Simulation summary

| compound | system | functional | remark | result |
|---|---|---|---|---|
| splitting of Ru(CH2CHCHCH2)(CO)3* into Ru(CH2CHCHCH2)(CO)2* and CO* on the (0001) face of ruthenium with preadsorbed hydrogen at 10.1 × 10¹⁴ cm⁻² | 1.59 nm² cell | optB88-vdW//rev-vdW-DF2 | the same calculation in rev-vdW-DF2 missed its lab check on clean surfaces' barriers; the search may have missed a lower arrangement of the layer | E_TS relative to the gas-phase reactant -2.89 eV; change in apparent activation energy relative to the clean surface, both measured from the gas phase 0.42 eV |
| bond-breaking step Rh(CH2CHCH2)(CO)2* → Rh(CH2CHCH)(CO)2* + hydrogen adatom on rhodium (211) with a preadsorbed CO density of 7.5 nm⁻² | 1.07 nm² cell | r2SCAN+rVV10//rev-vdW-DF2 | the same calculation in rev-vdW-DF2 missed its lab check on clean surfaces' barriers; the barrier may be too high, as the path starts above the reactants' lowest state; the layer rearranges into a higher form than its reference, and a lower one may exist; the slab's lower magnetic state isn't used | E_TS relative to the gas-phase reactant -2.42 eV |
| bond-breaking step MoBr4* → MoBr3* + bromine adatom on molybdenum (110) with a preadsorbed NH density of 10.7 nm⁻² | 1.12 nm² cell | RPBE//rev-vdW-DF2 | - | E_TS relative to the gas-phase reactant -0.70 eV |
| reaction Ir(MeCp)(cod)* → Ir(cyclo[C(CH2)CHCHCHCH])(cod)* + H* on Ir(211) precovered with 1.1 (MeCp) per nm² | 1.82 nm² cell, cod: 1,5-cyclooctadiene | RPBE//rev-vdW-DF2 | - | E_TS relative to the gas-phase reactant 0.38 eV |